La5Pd5Pt2 (C2/m) | r2SCAN | d_NN(Pd–Pt): 2.74 Å | shortest Pd–Pd bond length: 2.76 Å | d_NN(La–Pd): 2.93 Å | d_NN(La–Pt): 3.02 Å
Ca2LaMn2O7 (Cmcm) | r²SCAN+U | d_NN(Mn–O): 1.86 Å | d_NN(Ca–O): 2.24 Å | d_NN(La–O): 2.45 Å
Cs2CeTm2S6 (C2/m) | r²SCAN+rVV10 | d_NN(Tm–S): 2.71 Å | d_NN(Ce–S): 2.73 Å | d_NN(Cs–S): 3.47 Å
BaPdPtAl2 (P4/nmm) | r2SCAN | d_NN(Pd–Al): 2.55 Å | d_NN(Pt–Al): 2.60 Å | d_NN(Ba–Pd): 3.39 Å
Sc3Ni2Au (P4/mmm) | r2SCAN | d_NN(Sc–Ni): 2.74 Å | d_NN(Sc–Au): 2.92 Å
Lu4AsS3 (I4/mmm) | r2SCAN | d_NN(Lu–S): 2.71 Å | d_NN(Lu–As): 2.72 Å
Ta3In (P4/mmm) | r2SCAN | shortest Ta–Ta bond length: 2.83 Å | d_NN(Ta–In): 2.97 Å
InGaSeS (P3m1) | r²SCAN+rVV10 | d_NN(Ga–S): 2.40 Å | d_NN(In–Se): 2.60 Å
YGa3Al2 (C2/c) | r2SCAN | shortest Ga–Ga bond length: 2.54 Å | d_NN(Ga–Al): 2.61 Å | d_NN(Y–Ga): 3.01 Å
MgPdCu2 (P4/mmm) | r2SCAN | shortest Cu–Cu bond length: 2.64 Å | d_NN(Mg–Pd): 2.64 Å
Mg3Pt2Ge3 (Cmcm) | r2SCAN | d_NN(Pt–Ge): 2.48 Å | d_NN(Mg–Ge): 2.75 Å | d_NN(Mg–Pt): 2.77 Å
Sc6Rh2Ag (Immm) | r2SCAN | d_NN(Sc–Rh): 2.56 Å | d_NN(Sc–Ag): 2.91 Å